First-principles data

silicon-I, substitutional germanium atom next to a silicon vacancy, charge +1, spin 1/2, about Cs symmetry, nucleus: Si with 3 Si at 2.34 to 2.37 Å and 1 Ge at 2.40 Å, 5.99 Å from the atom with the most spin by r²SCAN on HSE06 geometries (remark: sensitive to the k-mesh) → spin density integrated over the atom's Voronoi cell 0.031 electrons